[rSCAN] cubic Pt2Al (Fm-3m), in the Au2Al lattice: density of states within about 0.2 eV of the Fermi level = 0.305 states/eV per atom, mean Fermi velocity = 9.832 10⁵ m/s
[r2SCAN] tetragonal TiPtNiZn (I-4m2), -2.25% strain along the [100] axis, no transverse cell relaxation (remark: doubtful: the average over energy may be far from the value at the Fermi level itself, and can even change the other way): density of states within about 0.2 eV of the Fermi level = 0.455 states/eV per atom
[SCAN] tetragonal La2PtNiB2N2 (P-4m2): density of states within about 0.2 eV of the Fermi level = 0.354 states/eV per atom
[r2SCAN+rVV10] monoclinic Zn2GaAl2 (P2/m), in the Mg2GaAl2 lattice: density of states within about 0.2 eV of the Fermi level = 0.378 states/eV per atom